Simulation summary

Formula  Space group  Case  Functional  Result
BaPdZn  P63/mmc  (10-13) surface  r2SCAN  WF 2.7 eV
1T-silicon ditelluride  P$\bar{3}$m1  -  r²SCAN+rVV10  calculated band-gap energy 0.0 eV
Ti$_{5}$Te$_{8}$  C2/m  (31$\bar{2}$) face  r2SCAN  γ$_{surf}$ 0.4 J m⁻²
ThRuSi$_{3}$  I4mm  (110) face  r2SCAN  γ$_{surf}$ 1.6 J m⁻²
half-Heusler PrNiBi  -  -  HSE06  ρ$_{calc}$ 9.35 g/cm^3; signed distance to the hull of all other phases (positive above) -8 meV atom⁻¹
Ag$_{2}$BeSiTe$_{4}$  I$\bar{4}$2m  (001) face  r2SCAN  γ$_{surf}$ 0.4 J m⁻²
CsZnTl$_{4}$  Immm  (010) face  RPBE  WF 3.1 eV
Y$_{3}$Pd$_{2}$Si$_{3}$  Cmcm  -  r2SCAN  magnetic moment per atom 0.0 Bohr magnetons per atom